Computed values

- a-InGaO (In:Ga = 3:1), In atom (bonded to 5 O at 2.07 to 2.36 Å), no defects, quench #5: HSE06 on r2SCAN geometries (remark: such values missed their lab check, which had only other elements; a learned potential made the glass) ¹¹⁵In NQCC (C_Q) 273 MHz
- amorphous In-Zn oxide (In:Zn = 5:1), In atom (bonded to 5 O; 2.27 Å from the defect) at an O vacancy holding two H (charge 0; as two H on metals; the missing O was bonded to 3 In; nearest metals In at 1.8 Å, In at 2.3 Å, In at 2.4 Å, In at 3.1 Å and In at 3.3 Å): HSE06 on r2SCAN geometries (remark: such values missed their lab check, which had only other elements; a learned potential made the glass) ¹¹⁵In NQCC (C_Q) 309 MHz
- a-InZnO (In:Zn = 2:1), In atom (bonded to 6 O and 1 H; to 6 O without the defect; 2.11 Å from the defect) at interstitial H (charge -1; as H on metal; nearest metals In at 1.7 Å, Zn at 1.8 Å, In at 2.1 Å, In at 3.3 Å and In at 3.4 Å): r²SCAN (remark: such values missed their lab check, which had only other elements; a learned potential made the glass; usually not the lowest form at this charge) ¹¹⁵In NQCC (C_Q) -206 MHz, EFG asymmetry parameter η 0.25
- amorphous In-Ga-Zn oxide (In:Ga:Zn = 5:1:6), In atom (bonded to 5 O; to 6 O without the defect; 2.33 Å from the defect) at an O vacancy (charge +2; the missing O was bonded to 3 In; nearest metals In at 2.1 Å, In at 2.3 Å, In at 2.4 Å, In at 3.0 Å and In at 3.2 Å): LAK on r2SCAN geometries (remark: such values missed their lab check, which had only other elements; a learned potential made the glass) ¹¹⁵In NQCC (C_Q) -240 MHz
- non-crystalline In–Ga–Zn oxide with [In]:[Ga]:[Zn] = 4:1:1, In atom (bonded to 6 O; to 5 O without the defect; 2.56 Å from the defect) at interstitial H (charge +1; as a hydroxyl; nearest metals Zn at 2.4 Å, Zn at 2.5 Å, In at 2.6 Å, Ga at 2.6 Å and Ga at 2.8 Å): LAK on r2SCAN geometries (remark: such values missed their lab check, which had only other elements; a learned potential made the glass) ¹¹⁵In NQCC (C_Q) -299 MHz
- non-crystalline In–Ga–Zn oxide with [In]:[Ga]:[Zn] = 1:2:1, In atom (neighbours O at 2.13, 2.15, 2.22, 2.36 and 2.64 Å; H at 1.70 Å; nearest metal Zn at 2.87 Å; 1.7 Å from the defect) at interstitial H (charge -1; as H on metal; nearest metals In at 1.7 Å, Ga at 2.5 Å, Ga at 3.1 Å, Ga at 3.1 Å and In at 3.2 Å): LAK on r2SCAN geometries (remark: such values missed their lab check, which had only other elements; a learned potential made the glass; usually not the lowest form at this charge) ¹¹⁵In NQCC (C_Q) -474 MHz, EFG asymmetry parameter η 0.56
- non-crystalline In–Ga–Zn oxide with [In]:[Ga]:[Zn] = 2:3:1, In atom (bonded to 5 O; 3.38 Å from the defect) at interstitial H (charge +1; as a hydroxyl; nearest metals Zn at 2.5 Å, In at 2.7 Å, Zn at 2.7 Å, In at 2.8 Å and Ga at 3.1 Å): HSE06 on r2SCAN geometries (remark: such values missed their lab check, which had only other elements; a learned potential made the glass; includes a lasting rearrangement of the glass) ¹¹⁵In NQCC (C_Q) 241 MHz
- a-InGaO (In:Ga = 2:1), In atom (bonded to 6 O; to 5 O without the defect; 2.65 Å from the defect) at interstitial H (charge +1; as a hydroxyl; nearest metals In at 2.5 Å, In at 2.6 Å, In at 2.8 Å, Ga at 2.9 Å and In at 3.0 Å): HSE06 on r2SCAN geometries (remark: such values missed their lab check, which had only other elements; a learned potential made the glass; includes a lasting rearrangement of the glass) ¹¹⁵In NQCC (C_Q) -223 MHz
- non-crystalline In–Ga–Zn oxide with [In]:[Ga]:[Zn] = 1:3:6, In atom (bonded to 5 O; 3.56 Å from the defect) at interstitial H (charge +1; as a hydroxyl; nearest metals Zn at 2.5 Å, Zn at 2.5 Å, Zn at 2.6 Å, Ga at 3.1 Å and In at 3.6 Å): LAK on r2SCAN geometries (remark: such values missed their lab check, which had only other elements; a learned potential made the glass; includes a lasting rearrangement of the glass) ¹¹⁵In NQCC (C_Q) 142 MHz
- non-crystalline In–Ga–Zn oxide with [In]:[Ga]:[Zn] = 5:1:3, In atom (bonded to 6 O at 2.16 to 2.23 Å), no defects, quench #5: HSE06 on r2SCAN geometries (remark: such values missed their lab check, which had only other elements; a learned potential made the glass) ¹¹⁵In NQCC (C_Q) 120 MHz
- amorphous In-Ga-Zn oxide (In:Ga:Zn = 3:2:1), In atom (bonded to 5 O; to 6 O without the defect; 2.74 Å from the defect) at an O vacancy (charge 0; the missing O was bonded to 2 In, 1 Ga and 1 Zn; nearest metals Zn at 1.5 Å, Ga at 1.7 Å, In at 2.2 Å, In at 2.7 Å and In at 3.2 Å): HSE06 on r2SCAN geometries (remark: such values missed their lab check, which had only other elements; a learned potential made the glass; the sign means little, as η is near 1) ¹¹⁵In NQCC (C_Q) 201 MHz
- non-crystalline In–Ga–Zn oxide with [In]:[Ga]:[Zn] = 4:2:3, In atom (bonded to 6 O; 3.87 Å from the defect) at an O vacancy holding one H (charge -1; as H on metal; the missing O was bonded to 1 In, 1 Ga and 2 Zn; nearest metals Zn at 1.6 Å, Ga at 1.7 Å, Zn at 2.0 Å, In at 2.6 Å and Zn at 3.2 Å): r²SCAN (remark: such values missed their lab check, which had only other elements; a learned potential made the glass; it may ionize in a larger cell; metals trap two of the electrons, and in HSE06 such forms are almost never as stable as charge +1; the sign means little, as η is near 1) ¹¹⁵In NQCC (C_Q) -270 MHz, EFG asymmetry parameter η 0.94
- low-density non-crystalline InGaZnO₄ (mass density 5.53 g/cm³), In atom (bonded to 6 O; 3.59 Å from the defect) at an O vacancy with one H 3.2 Å away (charge -1; as H on metal; the missing O was bonded to 3 In and 1 Ga; the metals nearest to the vacant site are Zn at 1.4 Å, In at 1.8 Å, In at 2.3 Å, Ga at 3.0 Å and Ga at 3.5 Å): r²SCAN (remark: such values missed their lab check, which had only other elements; a learned potential made the glass; metals trap two of the electrons, and in HSE06 such forms are almost never as stable as charge +1; includes a lasting rearrangement of the glass) ¹¹⁵In NQCC (C_Q) -123 MHz, EFG asymmetry parameter η 0.26
- non-crystalline In–Ga–Zn oxide with [In]:[Ga]:[Zn] = 2:1:3, In atom (bonded to 4 O; 3.70 Å from the defect) at an O vacancy holding one H (charge -1; as H on metal; the missing O was bonded to 3 In; nearest metals In at 2.1 Å, In at 2.6 Å, In at 2.6 Å, Ga at 2.6 Å and Ga at 3.1 Å): HSE06 on r2SCAN geometries (remark: such values missed their lab check, which had only other elements; a learned potential made the glass; the structure isn't a minimum in HSE06; it may ionize in a larger cell; metals trap two of the electrons, and in HSE06 such forms are almost never as stable as charge +1) ¹¹⁵In NQCC (C_Q) 90 MHz
- non-crystalline In–Ga–Zn oxide with [In]:[Ga]:[Zn] = 1:4:1, In atom (bonded to 6 O at 2.10 to 2.32 Å), no defects, quench #4: HSE06 on r2SCAN geometries (remark: such values missed their lab check, which had only other elements; a learned potential made the glass) ¹¹⁵In NQCC (C_Q) 171 MHz
- amorphous In-Ga-Zn oxide (In:Ga:Zn = 3:1:2), In atom (bonded to 6 O; 3.81 Å from the defect) at interstitial H (charge +1; as a hydroxyl; nearest metals In at 2.5 Å, Ga at 2.5 Å, In at 2.6 Å, In at 2.7 Å and Zn at 2.8 Å): HSE06 on r2SCAN geometries (remark: such values missed their lab check, which had only other elements; a learned potential made the glass) ¹¹⁵In NQCC (C_Q) 290 MHz
- a-InZnO (In:Zn = 1:1), In atom (with a share of the trapped electrons; neighbours O at 2.18, 2.23, 2.25 and 2.60 Å; nearest metal In at 3.07 Å; 1.58 Å from the defect) at an O vacancy with one H 2.2 Å away (charge -1; as H on metal; the missing O was bonded to 2 In and 1 Zn; the metals nearest to the vacant site are In at 1.6 Å, In at 1.8 Å, Zn at 2.3 Å, In at 3.2 Å and In at 3.3 Å): HSE06 on r2SCAN geometries (remark: such values missed their lab check, which had only other elements; a learned potential made the glass; the structure isn't a minimum in HSE06; it may ionize in a larger cell; metals trap two of the electrons, and in HSE06 such forms are almost never as stable as charge +1) ¹¹⁵In NQCC (C_Q) -270 MHz, EFG asymmetry parameter η 0.57
- non-crystalline In–Ga–Zn oxide with [In]:[Ga]:[Zn] = 10:1:1, In atom (bonded to 5 O at 2.10 to 2.21 Å) (the lower in coupling of 2 such), no defects, quench #7: HSE06 on r2SCAN geometries (remark: such values missed their lab check, which had only other elements; a learned potential made the glass; the sign means little, as η is near 1) ¹¹⁵In NQCC (C_Q) -159 MHz
- amorphous In₂O₃ (a-In₂O₃), In atom (bonded to 5 O; 3.99 Å from the defect) at an O vacancy (charge 0; the missing O was bonded to 4 In; nearest metals In at 1.7 Å, In at 2.2 Å, In at 2.3 Å, In at 2.6 Å and In at 3.8 Å): HSE06 on r2SCAN geometries (remark: such values missed their lab check, which had only other elements; a learned potential made the glass; it may ionize in a larger cell; includes a lasting rearrangement of the glass) ¹¹⁵In NQCC (C_Q) -184 MHz
- non-crystalline In–Ga–Zn oxide with [In]:[Ga]:[Zn] = 3:1:1, In atom (bonded to 5 O; 3.22 Å from the defect) at an O vacancy with one H 3.6 Å away (charge -1; as H on metal; the missing O was bonded to 2 In and 1 Zn; the metals nearest to the vacant site are In at 1.6 Å, In at 2.1 Å, In at 2.2 Å, Zn at 2.6 Å and Zn at 3.1 Å): LAK on r2SCAN geometries (remark: such values missed their lab check, which had only other elements; a learned potential made the glass; it may ionize in a larger cell; metals trap two of the electrons, and in HSE06 such forms are almost never as stable as charge +1) ¹¹⁵In NQCC (C_Q) -315 MHz
- a-InGaO (In:Ga = 1:2), In atom (bonded to 6 O; 3.55 Å from the defect) at an O vacancy (charge +2; the missing O was bonded to 2 In and 1 Ga; nearest metals Ga at 2.2 Å, In at 2.5 Å, Ga at 2.5 Å, In at 2.9 Å and In at 3.5 Å): LAK on r2SCAN geometries (remark: such values missed their lab check, which had only other elements; a learned potential made the glass) ¹¹⁵In NQCC (C_Q) 169 MHz
- amorphous In-Zn oxide (In:Zn = 1:2), In atom (with a share of the trapped electrons; neighbours O at 2.14, 2.15 and 2.20 Å; nearest metal Zn at 2.58 Å; 1.81 Å from the defect) at an O vacancy (charge 0; the missing O was bonded to 2 In and 2 Zn; nearest metals In at 1.8 Å, Zn at 1.8 Å, Zn at 2.5 Å, In at 2.7 Å and Zn at 3.1 Å): HSE06 on r2SCAN geometries (remark: such values missed their lab check, which had only other elements; a learned potential made the glass) ¹¹⁵In NQCC (C_Q) 431 MHz, EFG asymmetry parameter η 0.45
- a-InZnO (In:Zn = 1:5), In atom (bonded to 5 O; 3.65 Å from the defect) at an O vacancy holding two H (charge +2; as one H on metal and a hydroxyl; the missing O was bonded to 2 In and 2 Zn; nearest metals Zn at 1.8 Å, In at 2.4 Å, In at 2.4 Å, Zn at 2.8 Å and Zn at 3.6 Å): r²SCAN (remark: such values missed their lab check, which had only other elements; a learned potential made the glass) ¹¹⁵In NQCC (C_Q) 323 MHz, EFG asymmetry parameter η 0.68
- a-InGaO (In:Ga = 1:1), In atom (bonded to 5 O at 2.12 to 2.16 Å), no defects, quench #8: HSE06 on r2SCAN geometries (remark: such values missed their lab check, which had only other elements; a learned potential made the glass) ¹¹⁵In NQCC (C_Q) 294 MHz
- a-InZnO (In:Zn = 1:3), In atom (bonded to 6 O; 3.07 Å from the defect) at interstitial H (charge +1; as a hydroxyl; nearest metals Zn at 2.4 Å, Zn at 2.4 Å, Zn at 2.6 Å, Zn at 2.6 Å and In at 2.6 Å): LAK on r2SCAN geometries (remark: such values missed their lab check, which had only other elements; a learned potential made the glass) ¹¹⁵In NQCC (C_Q) 238 MHz